First-principles data

* ZrO$_{2}$ (zirconium dioxide), (101) film, thickness ~15 Å, S replacing the outermost O atoms: r²SCAN+D3(BJ) E$_{vac}$ − E$_{CBM}$ 4.8 eV
* ZrMoTeO$_{8}$ (space group P3m1, no. 156), sheet, layer count 1: PBE (remark: doubtful) E$_{vac}$ − E$_{CBM}$ 5.8 eV
* wurtzite indium antimonide(11$\bar{2}$0) slab (space group P6$_{3}$mc, no. 186), 7.0 Å thick: PBEsol E$_{vac}$ − E$_{CBM}$ 4.2 eV [expt.: InSb (phase not stated): electron affinity = 4.59 eV (77 K)]
* ordered Zr$_{0.5}$Ti$_{0.5}$O$_{2}$(100) slab (space group Pmma, no. 51), 7.8 Å thick: PBE E$_{vac}$ − E$_{CBM}$ 4.4 eV
* InGaSeTe (space group P3m1, no. 156), sheet, 3-layer stack: HSE06@PBE (remark: doubtful) E$_{vac}$ − E$_{CBM}$ 4.4 eV
* CaSc$_{2}$ZrO$_{6}$(010) slab (space group P2$_{1}$/c, no. 14), 7.7 Å thick: PBE E$_{vac}$ − E$_{CBM}$ 2.5 eV
* SnCdTe$_{2}$(11$\bar{2}$0) slab (space group R$\bar{3}$m, no. 166), 8.7 Å thick: WC E$_{vac}$ − E$_{CBM}$ 4.3 eV
* InAl$_{2}$Sb$_{3}$(010) slab (space group Imm2, no. 44), 13.5 Å thick: PBE+D3(BJ) E$_{vac}$ − E$_{CBM}$ 4.0 eV